Simulation summary

1. ScAl [Pm-3m], Ca migration by the vacancy mechanism, on Sc's site, paired with a vacancy of Sc: PBEsol on r²SCAN geometries (remark: not checked against measurements) solute–vacancy binding energy (positive = attractive) 0.10 eV
2. Pd2Si (palladium silicide) [#189], indium diffusing by the vacancy mechanism, on Pd's site, paired with a vacancy of Pd: RPBE on r²SCAN geometries (remark: not checked against measurements; the host rearranges differently round the pair and the lone vacancy) solute–vacancy binding energy (positive = attractive) 0.35 eV
3. IrAl [#221], potassium diffusing by the vacancy mechanism, on Ir's site, paired with a vacancy of Ir: r²SCAN (remark: not checked against measurements; the ideal crystal is unstable in this method) solute–vacancy binding energy (positive = attractive) 0.07 eV
4. TaSi2 (tantalum disilicide) [#180], osmium diffusing by the vacancy mechanism, on Ta's site, paired with a vacancy of Ta: optB86b-vdW on r²SCAN geometries (remark: not checked against measurements) solute–vacancy binding energy (positive = attractive) 0.38 eV
5. MoP (molybdenum phosphide) [#187], yttrium diffusing by the vacancy mechanism, on Mo's site, paired with a vacancy of Mo: r²SCAN (remark: not checked against measurements; a structure wasn't relaxed in its final electronic state) solute–vacancy binding energy (positive = attractive) 0.26 eV
6. HfB2 (hafnium diboride) [#191], zinc diffusing by the vacancy mechanism, on Hf's site, paired with a vacancy of Hf: optB86b-vdW on r²SCAN geometries (remark: not checked against measurements; may not be converged with the cell's size) solute–vacancy binding energy (positive = attractive) -0.19 eV
7. ZrC [Fm-3m], Ti migration by the vacancy mechanism, on Zr's site, paired with a vacancy of Zr: RPBE on r²SCAN geometries (remark: not checked against measurements) solute–vacancy binding energy (positive = attractive) 0.59 eV
8. Mo3Si (trimolybdenum silicide) [#223], cadmium diffusing by the vacancy mechanism, on Mo's site, paired with a vacancy of Mo: PBEsol on r²SCAN geometries (remark: not checked against measurements) solute–vacancy binding energy (positive = attractive) 1.65 eV
9. NbN [P-6m2], Sb migration by the vacancy mechanism, on N's site, paired with a vacancy of N: optB86b-vdW on r²SCAN geometries (remark: not checked against measurements; a structure wasn't relaxed in its final electronic state) solute–vacancy binding energy (positive = attractive) 0.44 eV
10. TiC (titanium carbide) [#225], bismuth diffusing by the vacancy mechanism, on C's site, paired with a vacancy of C: RPBE on r²SCAN geometries (remark: not checked against measurements) solute–vacancy binding energy (positive = attractive) 0.16 eV
11. Ta2N (ditantalum nitride) [#162], yttrium diffusing by the vacancy mechanism, on Ta's site, paired with a vacancy of Ta: PBEsol on r²SCAN geometries (remark: not checked against measurements) solute–vacancy binding energy (positive = attractive) 0.11 eV
12. NiAl (nickel monoaluminide) [#221], hafnium diffusing by the vacancy mechanism, starting from Hf on Ni's site and a vacancy of Ni, whose lowest pair has Hf moved to Al's site: r²SCAN (remark: not checked against measurements; the host rearranges differently round the pair and the lone vacancy) solute–vacancy binding energy (positive = attractive) 0.43 eV
13. NiSi2 (nickel disilicide) [#225], gallium diffusing by the vacancy mechanism, on Si's site, paired with a vacancy of Si: RPBE on r²SCAN geometries (remark: not checked against measurements) solute–vacancy binding energy (positive = attractive) -0.08 eV
14. VN (vanadium nitride) [#187], aluminum diffusing by the vacancy mechanism, starting from Al on N's site and a vacancy of N, whose lowest pair has Al moved to V's site: r²SCAN (remark: not checked against measurements; a structure wasn't relaxed in its final electronic state; the host rearranges differently round the pair and the lone vacancy) solute–vacancy binding energy (positive = attractive) 0.91 eV
15. ZrSi2 (zirconium disilicide) [#63], lanthanum diffusing by the vacancy mechanism, on Si's site, paired with a vacancy of Si, axes c < a < b: optB86b-vdW on r²SCAN geometries (remark: not checked against measurements) solute–vacancy binding energy (positive = attractive) 2.56 eV
16. RuSi (ruthenium monosilicide) [#221], cobalt diffusing by the vacancy mechanism, on Ru's site, paired with a vacancy of Ru: RPBE on r²SCAN geometries (remark: not checked against measurements) solute–vacancy binding energy (positive = attractive) 0.19 eV